Calculations on a neutral Ti vacancy in Ti3Ga2N (space group P4132) (24-atom cell) with DFT-r2SCAN yield a density of states within about 0.4 eV of the Fermi energy of 0.611 states/eV per atom.

With DFT-r2SCAN, we obtain for the (100) surface plane of Sc2Cu2Zn3 (space group No. 12) (film thickness 12.5 Å) a calculated E_gap of 0.0 eV.